{"formula": "orthorhombic BaLaAgTe3", "sg": "Cmcm", "xc": "r²SCAN+rVV10", "formation energy [eV atom⁻¹]": -1.56}